Calculated properties

V_O-Si_Hf in hafnium oxide (Pca2_1, #29) (S = 1/2 center of charge -3 and roughly C1 symmetry, on the O site coordinated by 3 Hf at 2.10 Å on average) was studied in PBEsol on HSE06 geometries (remark: the electron may be partly the host's own), where its net spin on all the Hf atoms equals 0.48 electrons, its net spin on all the O atoms equals 0.27 electrons and its net spin on all the Si atoms equals 0.25 electrons.